Relaxed structures from a DFT study of SiH3SiH2SiH2 adsorbed on Si-terminated PtSi(011) (axes b < a < c) precovered with 6.3 Cl per nm²

They can include metastable forms and reference structures, such as a clean host or a free molecule. Learned potentials proposed many of the starting structures, and made any amorphous part.

A slab (Cl10H7Pt48Si51), relaxed in rev-vdW-DF2 with the first 48 atoms held:
116
Lattice="13.2958 0 0 -5.9615 11.8844 0 0 0 27.5" pbc="T T F"
Si 6.135 1.099 6
Si 12.101 1.52 6
Si 1.321 4.07 6
Si 7.286 4.491 6
Si -3.494 7.041 6
Si 2.472 7.462 6
Si 4.988 10.012 6
Si -2.342 10.433 6
Pt 3.877 0.831 6.859
Pt 8.06 2.352 6.859
Pt -0.938 3.802 6.859
Pt 3.245 5.323 6.859
Pt 7.544 6.773 6.859
Pt -1.569 8.294 6.859
Pt 2.729 9.744 6.859
Pt 6.912 11.265 6.859
Pt 10.164 0.376 7.21
Pt 1.167 1.826 7.21
Pt 5.35 3.347 7.21
Pt 9.648 4.797 7.21
Pt 0.535 6.318 7.21
Pt 4.834 7.768 7.21
Pt -4.279 9.289 7.21
Pt 0.019 10.739 7.21
Si 7.906 0.108 8.069
Si 10.422 2.658 8.069
Si 3.091 3.079 8.069
Si 5.607 5.629 8.069
Si -1.723 6.051 8.069
Si 0.793 8.601 8.069
Si 6.758 9.022 8.069
Si -4.021 11.572 8.069
Si 4.608 0.151 9.099
Si 7.124 2.701 9.099
Si -0.206 3.122 9.099
Si 2.31 5.672 9.099
Si 8.275 6.093 9.099
Si -2.505 8.643 9.099
Si 3.461 9.065 9.099
Si 5.977 11.615 9.099
Pt 0.567 0.984 9.958
Pt 4.866 2.433 9.958
Pt 9.049 3.955 9.958
Pt 0.051 5.405 9.958
Pt 4.234 6.926 9.958
Pt 8.533 8.376 9.958
Pt -0.58 9.897 9.958
Pt 3.719 11.347 9.958
Pt 2.126 3.422 10.243
Pt 1.546 7.918 10.244
Pt -3.273 10.844 10.227
Pt 6.942 0.467 10.299
Pt 11.151 1.967 10.265
Pt -2.673 6.426 10.3
Pt 5.796 9.385 10.26
Pt 6.354 4.907 10.373
Si 2.895 1.27 11.054
Si -1.955 4.27 11.079
Si 4.088 4.632 11.063
Si 6.537 7.239 11.074
Si -0.695 7.616 11.119
Si 1.717 10.21 11.089
Si 7.79 10.558 11.068
Si 8.895 1.666 11.192
Si 0.757 4.567 12.232
Si 3.248 7.201 12.239
Si -1.581 10.145 12.228
Si -0.427 1.193 12.264
Si 5.594 1.653 12.293
Si 8.098 4.223 12.269
Si 9.266 7.567 12.295
Si 4.418 10.555 12.273
Pt 0.878 6.848 12.872
Pt 10.539 0.979 13.024
Pt 1.623 2.357 12.966
Pt 5.272 8.363 13.019
Pt -3.908 9.876 13.023
Pt 3.63 0.427 13.131
Pt -1.146 3.369 13.122
Pt 10.1 5.38 13.111
Pt 2.486 9.374 13.142
Pt 0.412 11.308 13.094
Pt 3.05 4.921 13.157
Pt 7.304 6.389 13.164
Pt 6.718 10.807 13.173
Pt 5.732 3.971 13.319
Pt -1.731 7.921 13.273
Pt 7.924 2.008 13.444
Si 1.335 0.158 14.053
Si -0.941 5.739 14.091
Si 4.969 6.2 14.072
Si 7.521 8.675 14.108
Si 2.7 11.629 14.101
Si 10.01 3.142 14.207
Si 3.769 2.743 14.313
Si -0.224 9.413 14.493
H 7.47 2.154 15.23
Si 6.898 3.682 15.379
H 8.087 4.586 15.407
Cl 1.456 8.492 15.527
Cl 4.498 1.412 15.835
Cl 2.632 3.957 15.751
Cl 0.976 0.38 16.076
Cl -0.523 5.503 16.1
Cl 4.681 6.588 16.093
Cl 7.903 8.403 16.122
Cl 3.078 11.44 16.127
Cl -1.356 9.91 16.173
Cl 10.205 3.064 16.279
Si 6.214 3.601 17.648
H 4.748 3.772 17.841
H 6.632 2.247 18.129
H 8.809 5.402 18.135
H 6.743 6.59 18.634
Si 7.451 5.282 18.741
H 7.587 4.917 20.183

A slab (Cl10H7Pt48Si51), relaxed in rev-vdW-DF2 with the first 48 atoms held:
116
Lattice="13.2958 0 0 -5.9615 11.8844 0 0 0 27.5" pbc="T T F"
Si 6.135 1.099 6
Si 12.101 1.52 6
Si 1.321 4.07 6
Si 7.286 4.491 6
Si -3.494 7.041 6
Si 2.472 7.462 6
Si 4.988 10.012 6
Si -2.342 10.433 6
Pt 3.877 0.831 6.859
Pt 8.06 2.352 6.859
Pt -0.938 3.802 6.859
Pt 3.245 5.323 6.859
Pt 7.544 6.773 6.859
Pt -1.569 8.294 6.859
Pt 2.729 9.744 6.859
Pt 6.912 11.265 6.859
Pt 10.164 0.376 7.21
Pt 1.167 1.826 7.21
Pt 5.35 3.347 7.21
Pt 9.648 4.797 7.21
Pt 0.535 6.318 7.21
Pt 4.834 7.768 7.21
Pt -4.279 9.289 7.21
Pt 0.019 10.739 7.21
Si 7.906 0.108 8.069
Si 10.422 2.658 8.069
Si 3.091 3.079 8.069
Si 5.607 5.629 8.069
Si -1.723 6.051 8.069
Si 0.793 8.601 8.069
Si 6.758 9.022 8.069
Si -4.021 11.572 8.069
Si 4.608 0.151 9.099
Si 7.124 2.701 9.099
Si -0.206 3.122 9.099
Si 2.31 5.672 9.099
Si 8.275 6.093 9.099
Si -2.505 8.643 9.099
Si 3.461 9.065 9.099
Si 5.977 11.615 9.099
Pt 0.567 0.984 9.958
Pt 4.866 2.433 9.958
Pt 9.049 3.955 9.958
Pt 0.051 5.405 9.958
Pt 4.234 6.926 9.958
Pt 8.533 8.376 9.958
Pt -0.58 9.897 9.958
Pt 3.719 11.347 9.958
Pt 6.953 0.473 10.249
Pt 11.17 1.971 10.329
Pt 2.13 3.434 10.296
Pt 6.366 4.926 10.27
Pt -2.678 6.407 10.266
Pt 1.538 7.924 10.336
Pt 5.804 9.384 10.273
Pt -3.271 10.883 10.258
Si 2.854 1.29 11.096
Si 8.92 1.646 11.099
Si -1.941 4.281 11.119
Si 4.122 4.628 11.078
Si 6.527 7.236 11.079
Si 1.749 10.219 11.133
Si 7.768 10.594 11.106
Si -0.708 7.578 11.159
Si -0.465 1.221 12.23
Si 0.722 4.622 12.244
Si 9.209 7.495 12.244
Si -1.649 10.105 12.23
Si 4.407 10.53 12.226
Si 5.529 1.634 12.263
Si 7.991 4.175 12.287
Si 3.204 7.183 12.292
Pt 0.326 11.25 12.846
Pt 9.994 5.292 12.946
Pt -3.992 9.786 12.859
Pt 5.664 3.941 13.049
Pt 10.513 0.907 13.123
Pt 1.498 2.377 13.109
Pt 5.211 8.349 13.051
Pt 3.576 0.464 13.162
Pt 7.865 1.938 13.166
Pt -1.19 3.418 13.224
Pt 3.017 4.894 13.163
Pt 7.223 6.358 13.17
Pt 0.895 6.884 13.186
Pt -1.756 7.878 13.286
Pt 2.486 9.387 13.286
Pt 6.719 10.872 13.256
Si 3.772 2.736 14.103
Si 9.852 3.095 14.117
Si 4.965 6.117 14.114
Si 7.467 8.682 14.079
Si 0.22 9.141 14.114
Si 0.91 0.461 14.474
Si -0.513 5.394 14.51
Si 3.197 11.361 14.525
H -2.457 8.013 14.974
Cl 7.581 0.613 15.506
Cl -3.364 11.436 15.526
H 9.747 5.995 15.688
Si -2.182 6.583 15.665
Cl 4.168 2.577 16.128
Cl 0.655 4.581 16.076
Cl 4.568 6.343 16.127
Cl 7.863 8.441 16.103
Cl -0.245 9.698 16.079
Cl -0.169 1.062 16.15
Cl 9.585 3.275 16.167
Cl 4.2 10.671 16.21
H 1.653 7.418 16.885
Si -1.421 7.092 17.851
Si 0.907 7.316 18.169
H -2.18 8.301 18.301
H -1.946 5.91 18.611
H 1.393 6.134 18.941
H 1.137 8.553 18.973

A slab (Cl10H7Pt48Si51), relaxed in rev-vdW-DF2 with the first 48 atoms held:
116
Lattice="13.2958 0 0 -5.9615 11.8844 0 0 0 27.5" pbc="T T F"
Si 6.135 1.099 6
Si 12.101 1.52 6
Si 1.321 4.07 6
Si 7.286 4.491 6
Si -3.494 7.041 6
Si 2.472 7.462 6
Si 4.988 10.012 6
Si -2.342 10.433 6
Pt 3.877 0.831 6.859
Pt 8.06 2.352 6.859
Pt -0.938 3.802 6.859
Pt 3.245 5.323 6.859
Pt 7.544 6.773 6.859
Pt -1.569 8.294 6.859
Pt 2.729 9.744 6.859
Pt 6.912 11.265 6.859
Pt 10.164 0.376 7.21
Pt 1.167 1.826 7.21
Pt 5.35 3.347 7.21
Pt 9.648 4.797 7.21
Pt 0.535 6.318 7.21
Pt 4.834 7.768 7.21
Pt -4.279 9.289 7.21
Pt 0.019 10.739 7.21
Si 7.906 0.108 8.069
Si 10.422 2.658 8.069
Si 3.091 3.079 8.069
Si 5.607 5.629 8.069
Si -1.723 6.051 8.069
Si 0.793 8.601 8.069
Si 6.758 9.022 8.069
Si -4.021 11.572 8.069
Si 4.608 0.151 9.099
Si 7.124 2.701 9.099
Si -0.206 3.122 9.099
Si 2.31 5.672 9.099
Si 8.275 6.093 9.099
Si -2.505 8.643 9.099
Si 3.461 9.065 9.099
Si 5.977 11.615 9.099
Pt 0.567 0.984 9.958
Pt 4.866 2.433 9.958
Pt 9.049 3.955 9.958
Pt 0.051 5.405 9.958
Pt 4.234 6.926 9.958
Pt 8.533 8.376 9.958
Pt -0.58 9.897 9.958
Pt 3.719 11.347 9.958
Pt 6.94 0.47 10.29
Pt 11.152 1.964 10.26
Pt 2.123 3.435 10.26
Pt -2.672 6.417 10.295
Pt 1.536 7.918 10.255
Pt 5.809 9.381 10.256
Pt -3.272 10.861 10.29
Pt 6.367 4.926 10.382
Si 4.097 4.642 11.047
Si 2.868 1.296 11.06
Si -1.952 4.265 11.071
Si 6.564 7.242 11.131
Si -0.704 7.619 11.123
Si 1.714 10.213 11.092
Si 7.788 10.549 11.087
Si 8.89 1.672 11.191
Si 3.179 7.129 12.219
Si 9.276 7.57 12.25
Si -1.577 10.146 12.229
Si 4.41 10.543 12.248
Si -0.427 1.195 12.272
Si 5.607 1.657 12.295
Si 8.098 4.246 12.27
Si 0.753 4.577 12.254
Pt 0.856 6.855 12.888
Pt 5.159 8.277 12.875
Pt 10.534 0.972 13.001
Pt 1.572 2.381 13.024
Pt 3.619 0.434 13.131
Pt -1.168 3.379 13.12
Pt 10.086 5.381 13.109
Pt 2.463 9.371 13.149
Pt -3.904 9.848 13.115
Pt 0.407 11.327 13.096
Pt 3.047 4.845 13.155
Pt 6.73 10.819 13.152
Pt 5.796 4.004 13.264
Pt 7.332 6.463 13.29
Pt -1.725 7.941 13.293
Pt 7.926 1.994 13.454
Si 1.342 0.151 14.086
Si 3.789 2.71 14.082
Si -0.954 5.743 14.101
Si 4.944 6.184 14.067
Si 2.71 11.617 14.093
Si 9.997 3.131 14.205
Si 7.987 8.466 14.502
Si -0.215 9.445 14.505
H 7.429 2.165 15.224
Si 6.935 3.734 15.355
H 8.179 4.562 15.355
Cl 1.43 8.501 15.563
Cl 6.418 9.515 15.571
Cl 0.965 0.426 16.1
Cl 3.97 2.175 16.083
Cl -0.461 5.438 16.086
Cl 4.52 6.47 16.086
Cl 3.119 11.423 16.115
Cl 9.059 7.758 16.151
Cl -1.268 10.177 16.153
Cl 10.235 3.026 16.272
Si 6.357 3.726 17.666
H 4.939 4.072 17.957
H 6.627 2.325 18.12
H 9.157 5.203 18.302
H 7.204 6.647 18.55
Si 7.744 5.275 18.769
H 7.688 4.958 20.229

A slab (Cl10H7Pt48Si51), relaxed in rev-vdW-DF2 with the first 48 atoms held:
116
Lattice="13.2958 0 0 -5.9615 11.8844 0 0 0 27.5" pbc="T T F"
Si 6.135 1.099 6
Si 12.101 1.52 6
Si 1.321 4.07 6
Si 7.286 4.491 6
Si -3.494 7.041 6
Si 2.472 7.462 6
Si 4.988 10.012 6
Si -2.342 10.433 6
Pt 3.877 0.831 6.859
Pt 8.06 2.352 6.859
Pt -0.938 3.802 6.859
Pt 3.245 5.323 6.859
Pt 7.544 6.773 6.859
Pt -1.569 8.294 6.859
Pt 2.729 9.744 6.859
Pt 6.912 11.265 6.859
Pt 10.164 0.376 7.21
Pt 1.167 1.826 7.21
Pt 5.35 3.347 7.21
Pt 9.648 4.797 7.21
Pt 0.535 6.318 7.21
Pt 4.834 7.768 7.21
Pt -4.279 9.289 7.21
Pt 0.019 10.739 7.21
Si 7.906 0.108 8.069
Si 10.422 2.658 8.069
Si 3.091 3.079 8.069
Si 5.607 5.629 8.069
Si -1.723 6.051 8.069
Si 0.793 8.601 8.069
Si 6.758 9.022 8.069
Si -4.021 11.572 8.069
Si 4.608 0.151 9.099
Si 7.124 2.701 9.099
Si -0.206 3.122 9.099
Si 2.31 5.672 9.099
Si 8.275 6.093 9.099
Si -2.505 8.643 9.099
Si 3.461 9.065 9.099
Si 5.977 11.615 9.099
Pt 0.567 0.984 9.958
Pt 4.866 2.433 9.958
Pt 9.049 3.955 9.958
Pt 0.051 5.405 9.958
Pt 4.234 6.926 9.958
Pt 8.533 8.376 9.958
Pt -0.58 9.897 9.958
Pt 3.719 11.347 9.958
Pt 6.953 0.463 10.296
Pt 11.184 1.954 10.265
Pt 2.127 3.453 10.306
Pt 6.339 4.95 10.272
Pt -2.666 6.409 10.265
Pt 1.553 7.902 10.264
Pt 5.796 9.386 10.261
Pt -3.285 10.86 10.271
Si 2.86 1.3 11.055
Si 8.945 1.653 11.084
Si -1.932 4.256 11.086
Si 6.542 7.239 11.108
Si -0.685 7.603 11.109
Si 1.707 10.194 11.098
Si 7.767 10.561 11.081
Si 4.087 4.65 11.221
Si 5.572 1.65 12.247
Si 9.218 7.547 12.205
Si -1.597 10.142 12.197
Si -0.452 1.22 12.297
Si 8.032 4.192 12.274
Si 0.774 4.515 12.322
Si 3.179 7.043 12.308
Si 4.389 10.53 12.26
Pt 0.847 6.798 12.901
Pt 5.131 8.237 12.883
Pt 10.505 0.966 13.042
Pt 5.718 3.973 13.032
Pt 10.029 5.373 13.003
Pt 3.614 0.42 13.116
Pt 1.572 2.343 13.076
Pt -3.937 9.821 13.053
Pt 0.374 11.301 13.097
Pt 7.847 1.907 13.172
Pt -1.233 3.39 13.195
Pt 7.293 6.409 13.23
Pt -1.771 7.925 13.216
Pt 2.458 9.369 13.156
Pt 6.712 10.842 13.15
Pt 3.02 4.847 13.612
Si 1.363 0.094 14.074
Si 3.927 2.67 14.104
Si 9.792 3.141 14.109
Si -1.061 5.743 14.064
Si 2.644 11.639 14.098
Si 5.051 6.144 14.219
Si 7.951 8.427 14.45
Si -0.298 9.441 14.468
Cl 1.36 8.565 15.537
Cl 6.396 9.583 15.469
Cl 4.541 2.023 15.972
Si 2.415 4.795 16.044
Cl 1.221 0.151 16.127
Cl 9.361 3.39 16.111
Cl -1.014 5.792 16.123
Cl 8.967 7.733 16.123
Cl -1.413 10.095 16.098
Cl 3.071 11.48 16.116
Cl 5.234 6.599 16.238
H 2.059 6.202 16.385
H -0.162 2.734 16.548
H 3.691 4.505 16.752
Si 0.918 3.445 17.297
H 0.259 4.439 18.207
H 3.006 1.104 18.351
Si 2.058 2.126 18.878
H 1.04 1.429 19.724
H 2.821 3.073 19.748

A slab (Cl10H7Pt48Si51), relaxed in rev-vdW-DF2 with the first 48 atoms held:
116
Lattice="13.2958 0 0 -5.9615 11.8844 0 0 0 27.5" pbc="T T F"
Si 6.135 1.099 6
Si 12.101 1.52 6
Si 1.321 4.07 6
Si 7.286 4.491 6
Si -3.494 7.041 6
Si 2.472 7.462 6
Si 4.988 10.012 6
Si -2.342 10.433 6
Pt 3.877 0.831 6.859
Pt 8.06 2.352 6.859
Pt -0.938 3.802 6.859
Pt 3.245 5.323 6.859
Pt 7.544 6.773 6.859
Pt -1.569 8.294 6.859
Pt 2.729 9.744 6.859
Pt 6.912 11.265 6.859
Pt 10.164 0.376 7.21
Pt 1.167 1.826 7.21
Pt 5.35 3.347 7.21
Pt 9.648 4.797 7.21
Pt 0.535 6.318 7.21
Pt 4.834 7.768 7.21
Pt -4.279 9.289 7.21
Pt 0.019 10.739 7.21
Si 7.906 0.108 8.069
Si 10.422 2.658 8.069
Si 3.091 3.079 8.069
Si 5.607 5.629 8.069
Si -1.723 6.051 8.069
Si 0.793 8.601 8.069
Si 6.758 9.022 8.069
Si -4.021 11.572 8.069
Si 4.608 0.151 9.099
Si 7.124 2.701 9.099
Si -0.206 3.122 9.099
Si 2.31 5.672 9.099
Si 8.275 6.093 9.099
Si -2.505 8.643 9.099
Si 3.461 9.065 9.099
Si 5.977 11.615 9.099
Pt 0.567 0.984 9.958
Pt 4.866 2.433 9.958
Pt 9.049 3.955 9.958
Pt 0.051 5.405 9.958
Pt 4.234 6.926 9.958
Pt 8.533 8.376 9.958
Pt -0.58 9.897 9.958
Pt 3.719 11.347 9.958
Pt 6.951 0.467 10.262
Pt 11.162 1.957 10.293
Pt 2.142 3.454 10.328
Pt 6.359 4.934 10.263
Pt -2.69 6.414 10.263
Pt 1.552 7.914 10.275
Pt 5.818 9.374 10.329
Pt -3.276 10.884 10.262
Si 2.852 1.292 11.101
Si 8.923 1.64 11.097
Si -1.949 4.272 11.075
Si 4.124 4.65 11.134
Si 6.528 7.217 11.15
Si -0.694 7.597 11.073
Si 1.743 10.212 11.118
Si 7.776 10.592 11.125
Si -0.465 1.23 12.215
Si 5.526 1.594 12.246
Si -1.655 10.097 12.238
Si 4.412 10.524 12.24
Si 8.013 4.204 12.261
Si 0.729 4.617 12.28
Si 3.225 7.187 12.256
Si 9.205 7.513 12.27
Pt 5.648 3.882 12.94
Pt -3.991 9.789 12.883
Pt 0.322 11.229 12.887
Pt 10.051 5.341 13.013
Pt 0.894 6.927 13.049
Pt 10.502 0.923 13.108
Pt 1.496 2.4 13.123
Pt 3.585 0.479 13.172
Pt 7.853 1.932 13.158
Pt -1.216 3.403 13.164
Pt 3.014 4.935 13.246
Pt -1.787 7.816 13.164
Pt 5.17 8.332 13.168
Pt 7.255 6.416 13.276
Pt 2.467 9.408 13.267
Pt 6.708 10.903 13.271
Si 3.744 2.769 14.109
Si 9.81 3.116 14.084
Si -0.991 5.697 14.107
Si 7.449 8.755 14.133
Si 0.168 9.089 14.089
Si 0.844 0.534 14.507
Si 4.495 6.413 14.532
Si 3.108 11.425 14.485
H 7.697 5.855 14.967
H 6.407 3.884 15.435
Cl 7.489 0.643 15.529
Cl -3.424 11.487 15.516
Si 6.31 5.363 15.623
Cl 9.509 3.408 16.118
Cl -0.607 5.429 16.117
Cl 3.27 7.071 16.119
Cl -0.296 9.33 16.094
Cl -0.187 1.225 16.177
Cl 4.066 2.587 16.158
Cl 7.917 8.629 16.16
Cl 4.149 10.779 16.17
Si 6.729 5.843 17.911
H 8.202 6.064 18.036
H 5.404 8.776 18.097
H 6.402 4.532 18.56
Si 5.481 7.551 18.937
H 4.116 7.044 19.249
H 6.184 7.874 20.216

A slab (Cl10Pt48Si48), relaxed in rev-vdW-DF2 with the first 48 atoms held:
106
Lattice="13.2958 0 0 -5.9615 11.8844 0 0 0 27.5" pbc="T T F"
Si 6.135 1.099 6
Si 12.101 1.52 6
Si 1.321 4.07 6
Si 7.286 4.491 6
Si -3.494 7.041 6
Si 2.472 7.462 6
Si 4.988 10.012 6
Si -2.342 10.433 6
Pt 3.877 0.831 6.859
Pt 8.06 2.352 6.859
Pt -0.938 3.802 6.859
Pt 3.245 5.323 6.859
Pt 7.544 6.773 6.859
Pt -1.569 8.294 6.859
Pt 2.729 9.744 6.859
Pt 6.912 11.265 6.859
Pt 10.164 0.376 7.21
Pt 1.167 1.826 7.21
Pt 5.35 3.347 7.21
Pt 9.648 4.797 7.21
Pt 0.535 6.318 7.21
Pt 4.834 7.768 7.21
Pt -4.279 9.289 7.21
Pt 0.019 10.739 7.21
Si 7.906 0.108 8.069
Si 10.422 2.658 8.069
Si 3.091 3.079 8.069
Si 5.607 5.629 8.069
Si -1.723 6.051 8.069
Si 0.793 8.601 8.069
Si 6.758 9.022 8.069
Si -4.021 11.572 8.069
Si 4.608 0.151 9.099
Si 7.124 2.701 9.099
Si -0.206 3.122 9.099
Si 2.31 5.672 9.099
Si 8.275 6.093 9.099
Si -2.505 8.643 9.099
Si 3.461 9.065 9.099
Si 5.977 11.615 9.099
Pt 0.567 0.984 9.958
Pt 4.866 2.433 9.958
Pt 9.049 3.955 9.958
Pt 0.051 5.405 9.958
Pt 4.234 6.926 9.958
Pt 8.533 8.376 9.958
Pt -0.58 9.897 9.958
Pt 3.719 11.347 9.958
Pt 6.945 0.455 10.301
Pt 11.176 1.956 10.27
Pt 2.143 3.437 10.263
Pt 6.361 4.931 10.298
Pt -2.678 6.427 10.284
Pt 1.545 7.909 10.262
Pt 5.788 9.383 10.263
Pt -3.27 10.885 10.279
Si 2.883 1.297 11.122
Si 8.938 1.647 11.083
Si -1.961 4.273 11.077
Si 4.121 4.607 11.104
Si 6.529 7.244 11.089
Si -0.704 7.62 11.133
Si 1.703 10.196 11.102
Si 7.779 10.564 11.081
Si 5.54 1.622 12.229
Si 0.701 4.539 12.236
Si -1.618 10.149 12.234
Si -0.509 1.19 12.278
Si 8.039 4.201 12.283
Si 3.22 7.163 12.262
Si 9.22 7.587 12.295
Si 4.388 10.536 12.298
Pt 1.479 2.318 12.892
Pt 0.843 6.808 12.893
Pt 5.227 8.328 13.039
Pt 10.474 0.967 13.06
Pt 5.699 3.905 13.119
Pt 10.029 5.395 13.074
Pt -3.929 9.9 13.058
Pt 0.347 11.281 13.122
Pt 7.827 1.916 13.163
Pt -1.272 3.391 13.164
Pt 3.045 4.906 13.161
Pt 7.264 6.371 13.177
Pt 2.447 9.371 13.161
Pt 6.685 10.802 13.173
Pt 3.621 0.495 13.273
Pt -1.771 7.908 13.277
Si 1.327 0.179 14.102
Si 9.773 3.149 14.114
Si -1.008 5.721 14.094
Si 4.992 6.093 14.102
Si 7.483 8.668 14.111
Si 2.617 11.646 14.116
Si 4.297 2.501 14.499
Si -0.309 9.414 14.515
Cl 2.721 3.569 15.542
Cl 1.377 8.485 15.528
Cl 0.87 0.41 16.104
Cl 5.405 1.875 16.147
Cl 9.351 3.371 16.12
Cl -0.567 5.384 16.089
Cl 4.652 6.395 16.119
Cl 7.865 8.41 16.122
Cl 2.981 11.5 16.142
Cl -1.387 10.039 16.179
